First-principles data

PET-OMAD-S (machine-learned potential) run on TaNb₆MoC₄ [P3m1] finished: bulk modulus K = 202 GPa